r2SCAN gives a Zn atom (bonded to 4 O; 3.47 Å from the defect) at an O vacancy holding one H (charge +1; as H on metal; the missing O was bonded to 4 Zn; nearest metals Zn at 1.9 Å, Zn at 1.9 Å, Zn at 2.0 Å, Zn at 2.5 Å and Zn at 3.5 Å) in amorphous indium-zinc oxide (1:2 In:Zn) (remark: not checked against measurements; a learned potential made the glass; without the cell's charged background, about 0.2 eV higher per unit of positive charge; with the core hole its sign may differ) an initial-state Zn 1s binding-energy shift (relative to its element's mean in the defect-free film) of 0.25 eV and an initial-state Zn 1s binding-energy shift (relative to the same atom without the defect) of 0.00 eV. r2SCAN predicts that a Zn atom (bonded to 4 O; 2.39 Å from the defect) at interstitial H (charge -1; as a hydroxyl; nearest metals Zn at 2.4 Å, Ga at 2.6 Å, Zn at 2.6 Å, Ga at 2.7 Å and Zn at 2.8 Å) in In-Ga-Zn oxide (amorphous, 1:1:4 metal atomic ratio) (remark: not checked against measurements; a learned potential made the glass; the structure isn't a minimum in HSE06; it may ionize in a larger cell; metals trap two of the electrons, and in HSE06 such forms are almost never as stable as charge +1; includes a lasting rearrangement of the glass; without the cell's charged background, about 0.2 eV higher per unit of positive charge; with the core hole its sign may differ) has an initial-state Zn 1s binding-energy shift (relative to its element's mean in the defect-free film) of -0.04 eV and an initial-state Zn 1s binding-energy shift (relative to the same atom without the defect) of 0.00 eV. r2SCAN gives a Zn atom (bonded to 4 O; 2.35 Å from the defect) at an O vacancy with one H 3.1 Å away (charge -1; as H on metal; the missing O was bonded to 1 In, 1 Ga and 2 Zn; the metals nearest to the vacant site are In at 1.7 Å, In at 2.1 Å, Zn at 2.2 Å, Ga at 2.7 Å and Zn at 3.2 Å) in In-Ga-Zn oxide (amorphous, 1:1:2 metal atomic ratio) (remark: not checked against measurements; a learned potential made the glass; metals trap two of the electrons, and in HSE06 such forms are almost never as stable as charge +1; includes a lasting rearrangement of the glass; without the cell's charged background, about 0.2 eV higher per unit of positive charge; with the core hole its sign may differ) an initial-state Zn 1s binding-energy shift (relative to its element's mean in the defect-free film) of 0.09 eV and an initial-state Zn 1s binding-energy shift (relative to the same atom without the defect) of 0.29 eV. r2SCAN gives a Zn atom (bonded to 5 O; to 6 O without the defect; 2.71 Å from the defect) at interstitial H (charge -1; as a hydroxyl; nearest metals Ga at 2.3 Å, Ga at 2.4 Å, Ga at 2.4 Å, Zn at 2.7 Å and Ga at 3.1 Å) in amorphous gallium-zinc oxide (5:1 Ga:Zn) (remark: not checked against measurements; a learned potential made the glass; metals trap two of the electrons; includes a lasting rearrangement of the glass; without the cell's charged background, about 0.2 eV higher per unit of positive charge; with the core hole its sign may differ) an initial-state Zn 1s binding-energy shift (relative to its element's mean in the defect-free film) of -0.12 eV and an initial-state Zn 1s binding-energy shift (relative to the same atom without the defect) of 0.34 eV. r2SCAN gives a Zn atom (bonded to 4 O; 2.63 Å from the defect) at interstitial H (charge -1; as a hydroxyl; nearest metals Zn at 2.5 Å, Zn at 2.6 Å, Zn at 2.6 Å, Ga at 2.7 Å and In at 2.7 Å) in amorphous In-Ga-Zn oxide (In:Ga:Zn = 2:1:3) (remark: not checked against measurements; a learned potential made the glass; it may ionize in a larger cell; metals trap two of the electrons, and in HSE06 such forms are almost never as stable as charge +1; without the cell's charged background, about 0.2 eV higher per unit of positive charge; with the core hole its sign may differ) an initial-state Zn 1s binding-energy shift (relative to its element's mean in the defect-free film) of 0.01 eV and an initial-state Zn 1s binding-energy shift (relative to the same atom without the defect) of 0.12 eV. r2SCAN predicts that a Zn atom (bonded to 4 O; 3.89 Å from the defect) at an O vacancy holding one H (charge -1; as H on metal; the missing O was bonded to 2 Ga and 1 Zn; nearest metals Ga at 1.2 Å, Ga at 1.8 Å, Zn at 2.1 Å, Ga at 3.4 Å and Ga at 3.7 Å) in amorphous gallium-zinc oxide (1:1 Ga:Zn) (remark: not checked against measurements; a learned potential made the glass; metals trap two of the electrons; without the cell's charged background, about 0.2 eV higher per unit of positive charge; with the core hole its sign may differ) has an initial-state Zn 1s binding-energy shift (relative to its element's mean in the defect-free film) of 0.40 eV and an initial-state Zn 1s binding-energy shift (relative to the same atom without the defect) of -0.09 eV. r2SCAN gives a Zn atom (bonded to 4 O; 3.94 Å from the defect) at interstitial H (charge +1; as a hydroxyl; nearest metals Zn at 2.4 Å, Zn at 2.4 Å, Zn at 2.6 Å, Ga at 2.8 Å and Zn at 2.8 Å) in In-Ga-Zn oxide (amorphous, 1:3:6 metal atomic ratio) (remark: not checked against measurements; a learned potential made the glass; includes a lasting rearrangement of the glass; without the cell's charged background, about 0.2 eV higher per unit of positive charge; with the core hole its sign may differ) an initial-state Zn 1s binding-energy shift (relative to its element's mean in the defect-free film) of -0.06 eV and an initial-state Zn 1s binding-energy shift (relative to the same atom without the defect) of 0.09 eV. r2SCAN predicts that a Zn atom (bonded to 4 O; to 3 O without the defect; 3.83 Å from the defect) at an O vacancy (charge +2; the missing O was bonded to 2 In and 2 Zn; nearest metals Zn at 2.1 Å, In at 2.2 Å, In at 2.4 Å, Zn at 3.1 Å and In at 3.8 Å) in In-Ga-Zn oxide (amorphous, 3:1:1 metal atomic ratio) (remark: not checked against measurements; a learned potential made the glass; without the cell's charged background, about 0.2 eV higher per unit of positive charge; with the core hole its sign may differ) has an initial-state Zn 1s binding-energy shift (relative to its element's mean in the defect-free film) of 0.14 eV and an initial-state Zn 1s binding-energy shift (relative to the same atom without the defect) of -0.68 eV. r2SCAN predicts that a Zn atom (bonded to 4 O; 2.96 Å from the defect) at interstitial H (charge -1; as H on metal; nearest metals In at 1.8 Å, Ga at 2.4 Å, Ga at 2.9 Å, In at 2.9 Å and Zn at 3.0 Å) in In-Ga-Zn oxide (amorphous, 3:2:1 metal atomic ratio) (remark: not checked against measurements; a learned potential made the glass; usually not the lowest form at this charge; without the cell's charged background, about 0.2 eV higher per unit of positive charge; with the core hole its sign may differ) has an initial-state Zn 1s binding-energy shift (relative to its element's mean in the defect-free film) of 0.19 eV and an initial-state Zn 1s binding-energy shift (relative to the same atom without the defect) of 0.07 eV. r2SCAN gives a Zn atom (bonded to 5 O; to 4 O without the defect; 3.35 Å from the defect) at interstitial H (charge -1; as H on metal; nearest metals Zn at 1.6 Å, Zn at 1.9 Å, In at 2.2 Å, Zn at 3.0 Å and Zn at 3.1 Å) in amorphous In-Zn oxide (In:Zn = 1:3) (remark: not checked against measurements; a learned potential made the glass; usually not the lowest form at this charge; without the cell's charged background, about 0.2 eV higher per unit of positive charge; with the core hole its sign may differ) an initial-state Zn 1s binding-energy shift (relative to its element's mean in the defect-free film) of -0.31 eV and an initial-state Zn 1s binding-energy shift (relative to the same atom without the defect) of -0.58 eV. r2SCAN gives a Zn atom (bonded to 4 O; 3.89 Å from the defect) at interstitial H (charge +1; as a hydroxyl; nearest metals Zn at 2.4 Å, Zn at 2.5 Å, Ga at 2.6 Å, Zn at 2.7 Å and Ga at 3.4 Å) in amorphous Ga-Zn oxide (Ga:Zn = 1:2) (remark: not checked against measurements; a learned potential made the glass; includes a lasting rearrangement of the glass; without the cell's charged background, about 0.2 eV higher per unit of positive charge; with the core hole its sign may differ) an initial-state Zn 1s binding-energy shift (relative to its element's mean in the defect-free film) of 0.47 eV and an initial-state Zn 1s binding-energy shift (relative to the same atom without the defect) of 0.00 eV. r2SCAN predicts that a Zn atom (bonded to 4 O; 2.44 Å from the defect) at interstitial H (charge +1; as a hydroxyl; nearest metals Zn at 2.3 Å, Zn at 2.4 Å, Zn at 2.8 Å, Zn at 2.8 Å and Zn at 2.8 Å) in amorphous indium-zinc oxide (1:5 In:Zn) (remark: not checked against measurements; a learned potential made the glass; without the cell's charged background, about 0.2 eV higher per unit of positive charge; with the core hole its sign may differ) has an initial-state Zn 1s binding-energy shift (relative to its element's mean in the defect-free film) of -0.02 eV and an initial-state Zn 1s binding-energy shift (relative to the same atom without the defect) of -0.07 eV. r2SCAN predicts that a Zn atom (bonded to 4 O; 2.34 Å from the defect) at interstitial H (charge +1; as a hydroxyl; nearest metals Zn at 2.3 Å, Zn at 2.3 Å, In at 2.5 Å, In at 2.6 Å and In at 2.7 Å) in amorphous indium-zinc oxide (5:1 In:Zn) (remark: not checked against measurements; a learned potential made the glass; without the cell's charged background, about 0.2 eV higher per unit of positive charge; with the core hole its sign may differ) has an initial-state Zn 1s binding-energy shift (relative to its element's mean in the defect-free film) of -0.06 eV and an initial-state Zn 1s binding-energy shift (relative to the same atom without the defect) of 0.22 eV. r2SCAN gives a Zn atom (bonded to 4 O; 2.74 Å from the defect) at an O vacancy holding one H (charge -1; as H on metal; the missing O was bonded to 1 In, 2 Ga and 1 Zn; nearest metals In at 1.6 Å, Ga at 2.0 Å, Ga at 2.1 Å, Zn at 2.7 Å and Ga at 3.5 Å) in In-Ga-Zn oxide (amorphous, 2:3:1 metal atomic ratio) (remark: not checked against measurements; a learned potential made the glass; it may ionize in a larger cell; metals trap two of the electrons, and in HSE06 such forms are almost never as stable as charge +1; without the cell's charged background, about 0.2 eV higher per unit of positive charge; with the core hole its sign may differ) an initial-state Zn 1s binding-energy shift (relative to its element's mean in the defect-free film) of 0.30 eV and an initial-state Zn 1s binding-energy shift (relative to the same atom without the defect) of 0.28 eV. r2SCAN gives a Zn atom (bonded to 4 O; 2.48 Å from the defect) at interstitial H (charge +1; as a hydroxyl; nearest metals Zn at 2.4 Å, Zn at 2.5 Å, Zn at 2.7 Å, Zn at 2.8 Å and Ga at 3.1 Å) in In-Ga-Zn oxide (amorphous, 3:1:2 metal atomic ratio) (remark: not checked against measurements; a learned potential made the glass; without the cell's charged background, about 0.2 eV higher per unit of positive charge; with the core hole its sign may differ) an initial-state Zn 1s binding-energy shift (relative to its element's mean in the defect-free film) of 0.32 eV and an initial-state Zn 1s binding-energy shift (relative to the same atom without the defect) of -0.10 eV. r2SCAN gives a Zn atom (bonded to 5 O; 3.19 Å from the defect) at interstitial H (charge -1; as a hydroxyl; nearest metals Zn at 2.5 Å, In at 2.8 Å, In at 3.0 Å, In at 3.1 Å and Zn at 3.2 Å) in In-Ga-Zn oxide (amorphous, 2:1:2 metal atomic ratio) (remark: not checked against measurements; a learned potential made the glass; metals trap two of the electrons, and in HSE06 such forms are almost never as stable as charge +1; without the cell's charged background, about 0.2 eV higher per unit of positive charge; with the core hole its sign may differ) an initial-state Zn 1s binding-energy shift (relative to its element's mean in the defect-free film) of -0.27 eV and an initial-state Zn 1s binding-energy shift (relative to the same atom without the defect) of 0.00 eV.